Simulation summary

compound, symmetry, case, functional, remark, result
gaseous InCl2(hmds), -, name: (bis(trimethylsilyl)amido)dichloroindium, ωB97M-V//ωB97X-D3(BJ), -, change in the cation's energy on relaxing from the neutral's geometry -0.59 eV; change in the anion's energy on relaxing from the neutral's geometry -1.75 eV
non-crystalline Ga2O3, -, "Ga atom (neighbours O at 1.82, 1.88 and 1.89 Å; H at 1.54 Å; nearest metal Ga at 2.89 Å; 1.54 Å from the defect) at interstitial H (charge -1; as H on metal; nearest metals Ga at 1.5 Å, Ga at 2.5 Å, Ga at 2.8 Å, Ga at 3.0 Å and Ga at 3.2 Å)", LAK on r²SCAN geometries, such values missed their lab check; a learned potential made the glass; usually not the lowest form at this charge; includes a lasting rearrangement of the glass, quadrupole coupling C_Q of ⁷¹Ga -26.6 MHz; field-gradient asymmetry η 0.35
zinc-blende InP, F-43m, "C on P's site next to C on P's site, charge +1, spin 1/2, about Cs symmetry, nucleus: P with 4 In at 2.54 to 2.60 Å, 2.56 Å from the atom with the most spin, mean of 2 alike", r²SCAN on HSE06 geometries, this charge is never the stable one; the isotropic part lacks core polarization, isotropic ³¹P hyperfine coupling a 75.7 MHz; axial ³¹P hyperfine coupling b (A∥ = a + 2b) 15.5 MHz
CH3 adsorbed on Ru(0001) precovered with 2.5 acac per nm², -, "1.59 nm² cell, acac: acetylacetonate", rev-vdW-DF2, -, shortest bond from adsorbate C to surface Ru 2.27 Å; longest C-H bond length within the adsorbate 1.13 Å
reaction Al(Me-amd)I2* → AlI2* + Me-amd* on Al/Cu-terminated θ-CuAl2(101), -, "Me-amd: N,N'-dimethylacetamidinate", harmonic transition-state theory on r²SCAN+rVV10//rev-vdW-DF2, the same calculation in rev-vdW-DF2 missed its lab check on barriers, log10 of the forward rate constant in s⁻¹ (200 °C) 8.2; log10 of the forward rate constant in s⁻¹ (300 °C) 9.1; log10 of the forward rate constant in s⁻¹ (400 °C) 9.8; log10 of the reaction probability per collision from the gas (300 °C) 0.0
"t-Hf0.5Zr0.5O2 (100) slab in vacuum (P42/nmc, 8 cation layers)", -, "indexed with a = 3.6 Å, b = 3.6 Å, c = 5.2 Å, alternating Hf/Zr layers, coverage of 1 HCl per 37 Å² surface cell on each side", r²SCAN+rVV10, not checked against measurements, surface stress along the cell's 5.18 Å edge (positive if tensile) -1.19 N/m; surface stress perpendicular to the cell's 5.18 Å edge (positive if tensile) 1.82 N/m; magnitude of the shear surface stress along the cell's 5.18 Å edge 0.84 N/m
a single Ru adatom on Cu(111) with Sb in a quarter of its top layer, -, -, DFT-PBEsol, "not checked against measurements; the adatom is metastable, as it's lower once it enters or rearranges the surface; the added element's arrangement is assumed", hopping diffusion barrier in the easiest direction 0.397 eV
amorphous Ga-Zn oxide (Ga:Zn = 1:5), -, "Zn atom (bonded to 4 O; 3.30 Å from the defect) at an O vacancy with one H 2.6 Å away (charge -1; as H on metal; the missing O was bonded to 1 Ga and 2 Zn; the metals nearest to the vacant site are Zn at 1.4 Å, Zn at 1.5 Å, Zn at 1.8 Å, Ga at 2.5 Å and Zn at 2.9 Å)", LAK on r²SCAN geometries, "such values missed their lab check; a learned potential made the glass; it may ionize in a larger cell; metals trap two of the electrons, and in HSE06 such forms are almost never as stable as charge +1", quadrupole coupling C_Q of ⁶⁷Zn -24.4 MHz
amorphous SiO2 with 4.1 OH per nm², -, "band of the skeletal bend at CH bonded to two C and Hf (mixed with the skeletal bend at Hf bonded to five C and three O; bend of CH bonded to two C and Hf; 2 modes per cell) at the reacting site after the step O-H* + (O)2Hf(C5H5)(NMe2)* → (O)3Hf(C5H5)* + HNMe2 (earlier: HfCp(NMe2)3 binds at O-H and loses NMe2 as HNMe2, then the grafted group loses NMe2 as HNMe2 to another O-H), 1.5 nm² cell", rev-vdW-DF2, "such values missed their lab check in r2SCAN+rVV10; one small patch, and a learned potential made the glass; the product may have lower forms", harmonic wavenumber (intensity-weighted mean) 835 cm-1
gaseous VH3, -, name: vanadium trihydride, binary-encounter-Bethe (BEB) theory on G0W0 levels//ωB97X-D3(BJ), not checked against measurements, peak total electron-impact ionization cross section 5.75 Å²; electron energy at the peak of the ionization cross section 68 eV
adsorbate-free W(110), -, "surface W atom (bonded to 10 W, and to F and C of the adsorbate; 0.1 Å above the adsorbate-free surface's top heavy atom) beside reacted CF2 (split into CF (on W) and F (on W)), adsorbed at a surface density of 0.88 × 10¹⁴ per cm²", r²SCAN on r²SCAN+rVV10 geometries, other products may be lower, "Bader charge of W (ground state) 0.35 e; Bader charge of W (with the core hole, counting its charge) -0.18 e"
polar Pca2₁ ZrO2 containing Ga on 12.5% of cation sites together with compensating O-site vacancies on 3.12% of O sites, -, "(111) thin film, +2% epitaxial strain, one Zr28Ga4O62 SQS supercell, lowest unconstrained path found for ferroelectric switching of 32 f.u.", DFT-r2SCAN, not checked against measurements; the polar phase is strongly distorted, switching barrier 65.5 meV per formula unit
"C54-type TiSi2(001), clean and reconstructed, after Br adsorption at 15.3 nm⁻²", -, "periodic surface cell, 1.57 nm² in area", r²SCAN+rVV10, "a lower structure may exist; a rebuilt layer, which a real surface needn't reach; from a provisional projection; r2SCAN+rVV10's magnetism here may be an artefact", "mean ICOHP of the intact back bonds to Si, Ti before the modification (surface Ti bonded to 1 Br of the added atoms) -1.62 eV; mean ICOHP of the intact back bonds to Si, Ti after the modification (surface Ti bonded to 1 Br of the added atoms) -1.59 eV"
Hf(N(CH3)2)4 on the bare (100) surface of TaC, -, "molecular adsorption, coverage 0.78 nm⁻²", vdW-DF2, -, shortest bond from adsorbate Hf to surface C 2.40 Å
"amorphous mixed oxide of indium, gallium and zinc in the atomic proportions 1:2:1", -, "H atom (neighbours Ga at 1.63 Å (which has 3 O), In at 2.29 Å (4 O), In at 2.31 Å (5 O); nearest O at 2.56 and 2.62 Å) at an O vacancy holding one H (charge 0; as H on metal; the missing O was bonded to 2 In and 1 Ga; nearest metals Ga at 2.0 Å, In at 2.1 Å, In at 2.2 Å, In at 3.2 Å and Zn at 3.3 Å)", HSE06 on r²SCAN geometries, a learned potential made the glass; it may ionize in a larger cell; this form is never the stable one in HSE06, net s spin on the atom (in its PAW sphere) 0.009 electrons
clean Ta-terminated θ-TaN(0001), -, "ordered monolayer of the thiol C8H18S (R-SH → RS* + ½ H2, R = octyl), molecules packed at 4.48 per nm², 1 to a cell", BEEF-vdW on rev-vdW-DF2 geometries, not checked against measurements, work function of the uncoated surface 5.26 eV
"β-Si3N4(10-10), initially bare, with 2 N replaced by 3 O at 6.0 per nm²", -, "recoil ejection of Si from the surface, outward normal impulse on the silicon atom, bound to the surface via 4 oxygen neighbors and recessed 2.42 Å from the highest atom, 1.32 nm² simulation cell at 0 K", r²SCAN molecular dynamics, "not checked against measurements; it probably has to squeeze past another atom; from the kinematics of one elastic head-on hit from behind, so not a sputtering threshold", minimum He ion energy to give the threshold recoil 58.4 eV; minimum Ne ion energy to give the threshold recoil 26.2 eV; minimum Ar ion energy to give the threshold recoil 26.3 eV; minimum Kr ion energy to give the threshold recoil 33.9 eV; minimum Xe ion energy to give the threshold recoil 43.9 eV; minimum electron energy to give the threshold recoil 260 keV
Re, P63/mmc, "Zn migration by the vacancy mechanism, on Re's site, paired with a vacancy of Re", DFT-r2SCAN, this method missed its lab check on differences between solutes, activation energy of diffusion with equilibrium vacancies 4.88 eV; activation energy of diffusion at a fixed vacancy concentration 1.62 eV
"hydroxylated monoclinic HfO2(-111), with 2.3 terminal OH and 2.3 bridging OH per nm²", -, "O atom (in C6H14O2Ti; bonded to C and Ti) of the adsorbed product of the step O-H* + O-Ti(OiPr)3* → (O)2Ti(OiPr)2* + iPrOH (earlier: Ti(OiPr)4 binds at O-H and loses OiPr as iPrOH), coverage 0.76 per nm²", PBEsol ΔSCF on r²SCAN+rVV10 geometries, not checked against measurements; the product may have lower forms, core-level O 1s binding-energy shift (relative to O bonded to C and Ti in gaseous Ti(OiPr)4) -0.12 eV
bixbyite In2O3, Ia-3, "Ag on In's site, on the In site with 6 O neighbours at a mean 2.18 Å, net spin 1 μB at charge +1 and 0 μB at charge 0, in a metastable form at charge 0", DD-r²SCAN + one-dimensional multiphonon theory with HSE06 coupling, "a lower electronic state was found; the host also self-traps holes; such values missed their lab check badly, and real capture can be far faster", direct multiphonon capture cross-section at 300 K (hole capture at charge 0) 1.5e-16 cm²
Si-terminated ZrSi2(021) slab with Ta substituted at one Si site 0.4 Å below the surface, -, "lattice constants c < a < b, Ta shifts off the site in the relaxed structure", RPBE on rescaled rev-vdW-DF2 geometries, "the same calculation in rev-vdW-DF2 missed its lab check on pure metals; metastable, as a structure with a displaced host atom lies lower", "substitution energy (Ta taken from solid Ta, Si returned to solid Si) 2.70 eV; segregation energy (from the like site 5.3 Å deep, negative if this site is favored) 0.04 eV"
the reaction 3 Ni(CH2CHCH2)2(g) + AlCl3(g) + 9/2 H2(g) → Ni3Al(s) + 6 CH3CHCH2(g) + 3 HCl(g), -, -, CCSD(T) with measured sublimation enthalpies and rev-vdW-DF2's formation energy of the solid, -, reaction enthalpy at 298 K -2.80 eV
cubic molybdenum, "Im-3m, no. 229", "brittle cleavage along a (100) sheet of S solutes occupying Mo lattice sites, sulfur sheet concentration 2.52/nm², equivalent to 1 in every 4 primitive planar cells, neutral supercell, split at an interlayer distance of 1.58 Å", DFT-r2SCAN, r2SCAN probably overstates the clean faces' magnetism, "largest atomic magnetic moment (at a rigid opening of 2.2 Å) 0.70 μB; largest atomic magnetic moment (rigidly separated, far apart) 1.04 μB"
zinc-blende SiGe, F-43m, "Ga on Si's site next to a vacancy of Ge, an ordered alloy, net spin 0 μB at charge +1 and 1 μB at charge 0", DD-r²SCAN, "the same atoms are lower as another defect; the carrier changes its orbital on the way; such barriers missed their lab check, and real ones can be far lower", Marcus capture barrier (electron capture at charge +1) 2.10 eV; classical capture barrier from the configuration-coordinate curves (hole capture at charge 0) 0.01 eV; Marcus capture barrier (hole capture at charge 0) 0.00 eV
reaction SiHCl3* → SiHCl2* + Cl* on Si-terminated PtSi(011) (axes b < a < c) precovered with 3.8 CH2CHCH2 per nm², -, slab area 1.58 × 10⁻¹⁴ cm² per cell, rev-vdW-DF2, "this method missed its lab check on clean surfaces' barriers; the barrier may be too high, as the path starts above the reactants' lowest state; the layer rearranges into a higher form than its reference, and a lower one may exist; DFT didn't follow the whole path; the clean surface's value is doubtful", "energy of the transition state less that on the clean surface, both relative to the gas 0.98 eV"
polar orthorhombic (Pca21) ZrO2 with Sr on 3.12% of the cation sites and Mo on 3.12% of the cation sites, -, "stress-free, one quasi-random Zr30SrMoO64 cell, uniform polarization reversal through the tetragonal structure", DFT-PBEsol, not checked against measurements, "switching barrier 26.8 meV per formula unit; energy of the reversed state relative to the start, with the dopants left in place -6.8 meV per formula unit; spontaneous polarization (half the charge switched along c) 52.8 μC/cm²"
cubic diamond (carbon), -, "vanadium on a lattice site, charge -1, spin 1, about Td symmetry, nucleus: C with 4 C at 1.52 to 1.55 Å, 3.92 Å from the atom with the most spin, mean of 12 alike", r²SCAN on HSE06 geometries, in a test radical the isotropic part was over 25% off the all-electron value, isotropic ¹³C hyperfine coupling a 0.06 MHz; axial ¹³C hyperfine coupling b (A∥ = a + 2b) 0.34 MHz
gas-phase abstraction Mo((CH3)3CN)2Cl2 + OH → Mo(CH3C(CH2)(CH3)N)((CH3)3CN)Cl2 + H2O, -, -, ωB97X-D3(BJ), "a species has a lower, rearranged form", Hirshfeld charge on the Mo in the first product 0.70 e
TS of the protolysis Ti(OH)Cl3(g) + H2O(g) → Ti(OH)2Cl2(g) + HCl(g), -, reaction path with spin multiplicity 1, ωB97X-D3(BJ), -, magnitude of the imaginary frequency 802 cm-1; total Hirshfeld charge on the first reactant's atoms -0.06 e
"amorphous mixed oxide of indium, gallium and zinc in the atomic proportions 1:4:1", -, "O atom (bonded to 3 Ga; 2.30 Å from the defect) at an O vacancy with one H 2.0 Å away (charge -1; as H on metal; the missing O was bonded to 1 In and 2 Ga; the metals nearest to the vacant site are Ga at 1.5 Å, In at 1.6 Å, Ga at 2.3 Å, Ga at 3.3 Å and Zn at 3.6 Å)", DFT-r2SCAN, "such values missed their lab check; a learned potential made the glass; metals trap two of the electrons, and in HSE06 such forms are almost never as stable as charge +1", quadrupole coupling C_Q of ¹⁷O 7.17 MHz; field-gradient asymmetry η 0.15
Cl⁻-induced Ti–N scission under aqueous conditions in the Ti(OH)3-NHTi(OH)3 cluster model of an oxidized titanium nitride surface, -, "explicit solvation by 3 further H2O, 1 mol dm⁻³ etchant, mechanism in which the metal first coordinates the new ligand", r²SCAN-D4/SMD//B3LYP-D4, "this method missed its lab check; includes the metal's uptake of water; the metal may hold too few waters; forms with a further bridge, which can be much lower, were left out", "Gibbs energy of the reactant complex relative to the separated reactants (25 °C) -25.8 kJ/mol; Gibbs energy of the first transition state relative to the separated reactants (Ti-Cl forms, 25 °C) -12.7 kJ/mol; Gibbs energy of the intermediate relative to the separated reactants (with the bond whole and a new group other than water on the metal, 25 °C) -26.0 kJ/mol; Gibbs energy of the second transition state relative to the separated reactants (Ti-N breaks, 25 °C) -4.0 kJ/mol; Gibbs energy of the product complex relative to the separated reactants (25 °C) -80.8 kJ/mol"
"H-saturated Si(100)-2×1 (two H per dimer, one on each Si)", -, "band of the symmetric C-H stretch of CH3 bonded to C (6 modes per cell) at the reacting site after the step Si-H* + Mo(NtBu)2(NMe2)2 → Si-Mo(NtBu)2(NMe2)* + HNMe2, computational cell 1.2 nm² in area", r²SCAN+rVV10, the product may have lower forms, harmonic wavenumber (intensity-weighted mean) 3014 cm-1; anharmonic wavenumber (Morse estimate) 2887 cm-1; harmonic wavenumber with D in place of H 2165 cm-1